First-principles data

* LaMgZnGe2 in I-4m2, #119: DFT (r2SCAN) V_zz at the La nucleus 6.39 ×10²¹ V/m², quadrupole asymmetry parameter for lanthanum 0.00, abs(C_Q) for La 31.8 MHz, highest pure quadrupole resonance frequency of lanthanum 6.82 MHz, V_zz at the Mg nucleus -0.51 ×10²¹ V/m², quadrupole asymmetry parameter for magnesium 0.00